According to DFT-r2SCAN, Y2Ni4CuGe3 in P-4m2 has an Y-4d N(EF) per eV per Y atom of 0.71, a Ni-3d N(EF) per eV per Ni atom of 0.68, a Cu-3d N(EF) per eV per Cu atom of 0.19, a Ge-4s N(EF) per eV per Ge atom of 0.038 and a Ge-4p N(EF) per eV per Ge atom of 0.46.